ordered Hf0.6Ti0.4Se1.6Te0.4, Cl_Se defect (site 1 of 8) in a sheet, 1 in 16
functional: SevenNet-0 (machine-learned potential)
substitutional energy: -0.7 eV

BaNbO3 [P63/mmc], Sb substituting for Nb, 1 in 8
functional: r2SCAN+D3(BJ)
substitutional energy: 4.7 eV

Ta3Ir [Pm-3n], Hf substituting for Ta, 1 in 24
functional: HSE
remark: doubtful: it includes the strain energy of another functional's geometry
substitutional energy: 0.2 eV

NaPd3Ge2 [Imma], Cu substituting for Pd (site 2 of 2), 1 in 18
functional: HSE
substitutional energy: 1.3 eV

Sr-Cu-Zn compound SrCuZn3 [C2/c, no. 15], Na_Sr defect, 1 in 6
functional: r²SCAN
substitutional energy: 1.3 eV

rutile-type ruthenium dioxide, Na_Ru defect, 1 in 8
functional: GGA-PBEsol
substitutional energy: -0.2 eV

Y4ZnSe3 (yttrium zinc selenide) [I4/mmm, no. 139], P_Se defect (site 1 of 2), 1 in 12
functional: HSE
substitutional energy: 0.5 eV

Hf5Zr2C3N4 [Cm], Se substituting for N (site 3 of 4), 1 in 12
functional: r²SCAN
remark: doubtful
substitutional energy: 3.7 eV

Ti-Nb-Zn compound Ti3NbZn8 [P3m1, no. 156], Ag_Zn defect (site 1 of 4), 1 in 24
functional: r2SCAN+rVV10
remark: doubtful: it includes the strain energy of another functional's geometry
substitutional energy: 0.7 eV

LaFBrI [R3m], Cl substituting for I, 1 in 7
functional: r2SCAN+D3(BJ)
substitutional energy: -0.9 eV

mercury selenide [P42/mnm, no. 136], Ga_Hg defect, 1 in 16
functional: r²SCAN
remark: doubtful
substitutional energy: -0.4 eV

α-TiCr2, Ca_Cr defect, 1 in 16
functional: r2SCAN+rVV10
substitutional energy: 5.3 eV